DFT results

compound; symmetry; case; functional; remark; result
ilmenite-type NbLiO3; R-3, no. 148; +2.4% (0001) biaxial strain, out-of-plane dimension fixed; PBEsol; -; "energy relative to the unstrained structure 12.36 meV/atom; mean in-plane stress σ_∥ (positive = tensile) 7.126 GPa"
ordered Sn0.5Ge0.5O2; Pmn21, no. 31; -2.4% (001) biaxial strain, out-of-plane dimension fixed; PBE; doubtful; energy relative to the unstrained structure 20.27 meV/atom
Cd6S3SeTe2; P3m1, no. 156; +0.75% [11-20] uniaxial strain; Stillinger-Weber (force field); -; "energy relative to the unstrained structure 0.337 meV/atom; uniaxial tensile stress (negative in compression) 0.521 GPa"
AgAu5; P2/m, no. 10; (001) in-plane biaxial strain of -1.2%; PBE; doubtful; energy relative to the unstrained structure 2.510 meV/atom
ordered GeS0.5Se0.5; Pmn21, no. 31; ε = -1.5% along [100], all other strain components zero; rev-vdW-DF2; -; "energy relative to the unstrained structure 1.478 meV/atom; uniaxial tensile stress (negative in compression) -1.407 GPa"
Ti2Si3C5; P3m1; +1% uniaxial strain along [0001], other dimensions held; r2SCAN; doubtful: it includes the strain energy of another functional's geometry; energy relative to the unstrained structure 0.004 meV/atom
Nb2TaC3; Immm, no. 71; -2.25% [001] uniaxial strain; PET-OMat-S (machine-learned potential); -; "energy relative to the unstrained structure 6.945 meV/atom; uniaxial tensile stress (negative in compression) -8.787 GPa"
MoSSe; -; two-dimensional crystal, biaxially strained in plane by -3%; r2SCAN; -; "energy relative to the unstrained structure 29.53 meV/atom; mean in-plane stress (σ_xx + σ_yy)/2 (negative in compression) -5.356 N/m"
AlGa3In2As6; Cm, no. 8; (001) in-plane biaxial strain of +1.5%; MACE-MPA-0 (machine-learned potential); -; "energy relative to the unstrained structure 3.253 meV/atom; mean in-plane stress σ_∥ (positive = tensile) 1.330 GPa"
VNbN2; P-6, no. 174; (0001) in-plane biaxial strain of +3%; PET-OMat-S (machine-learned potential); -; "energy relative to the unstrained structure 36.72 meV/atom; mean in-plane stress σ_∥ (positive = tensile) 18.86 GPa"
SrB6; Pm-3m, no. 221; -2.4% [110] uniaxial strain; AM05; -; "energy relative to the unstrained structure 4.121 meV/atom; uniaxial tensile stress (negative in compression) -5.310 GPa"
ZnCdMg2O4; P4/mmm, no. 123; (110) in-plane biaxial strain of -1%; MACE-MPA-0 (machine-learned potential); -; "energy relative to the unstrained structure 1.854 meV/atom; mean in-plane stress σ_∥ (positive = tensile) -2.728 GPa"